Crystal; Space group; Method; Result
Y3VO6; R-3, No. 148; r2SCAN+U; "vibrational free energy (50 K) 61 meV/atom; vibrational free energy (100 K) 60 meV/atom; vibrational free energy (200 K) 52 meV/atom; vibrational free energy (298 K) 35 meV/atom; vibrational free energy (600 K) -51 meV/atom; vibrational free energy (1000 K) -223 meV/atom"
L21 Ni2TaAl; -; r2SCAN meta-GGA; "rms displacement along one axis at 0 K (Ni) 0.050 Å; rms displacement along one axis at 0 K (Ta) 0.029 Å; rms displacement along one axis at 0 K (Al) 0.048 Å"
HfZrS6; Pm, No. 6; r2SCAN+rVV10 and r2SCAN; "largest longitudinal e 0.02 C/m²; largest longitudinal d 0.5 pC/N; largest shear d 0.7 pC/N; size of hydrostatic d 0.4 pC/N; largest longitudinal g 9.4 mV m/N; largest thickness coupling k2 0.0 %"
Pd3PtS4; P42/m; HSE06 + spin-orbit coupling; "undoped Seebeck coefficient with scattering by density of states (600 K) -587 μV/K; undoped Seebeck coefficient with scattering by density of states (900 K) -386 μV/K"